With r²SCAN on HSE06 geometries, we obtain for an interstitial fluorine atom adjacent to substitutional magnesium on the silicon site in 4H-silicon carbide (4H polytype, charge +1, spin 1, on the quasi-cubic site of Si, about Cs symmetry, nucleus: F with 1 C at 1.45 Å and 1 Mg at 1.78 Å, part of the defect, 2.53 Å from the atom with the most spin) a net spin on the atom (in its Voronoi cell) of 0.039 electrons. Calculations on substitutional scandium on the hafnium site adjacent to substitutional fluorine on the oxygen site in ferroelectric orthorhombic hafnia (charge -1, spin 1/2, on the O site with 3 Hf at a mean 2.10 Å, about C1 symmetry, nucleus: Hf with 7 O at 2.04 to 2.26 Å, 3.25 Å from the atom with the most spin) with PBEsol on HSE06 geometries (remark: this charge is never the stable one; the electron may be partly the host's own) yield a net spin on the atom (in its Voronoi cell) of 0.203 electrons.